N on O's site in amorphous InGaZnO4 of low density (5.53 g/cm³) was studied in r2SCAN (remark: a learned potential made the glass; not checked against measurements, and a related check on crystals missed; a single hole may be bound too weakly), where its standard deviation over sites of the effective correlation energy U equals 0.61 eV.